DFT results

When amorphous Si56Al29Y15 oxynitride with 18% N is calculated with r2SCAN+rVV10 (remark: a learned potential made the glass), the ρ is 3.200 g/cc, the Young's modulus (Y) is 116 GPa, the average number of nearest neighbors per cation is 4.48, the avg. bond length is 1.855 Å and the ΔE_form is -2.78 eV per atom.